Cd3SeTe2 (I-4m2); DFT-PBEsol; a-axis length 4.513 Å; lattice parameter c 18.95 Å; density ρ 5.780 g cm⁻³; mean distance to the closest neighbouring atom 2.734 Å
Y2Sc3InN6 (Cm); DFT-PBE; direction-averaged hole mass m_h (harmonic mean) 0.398 m0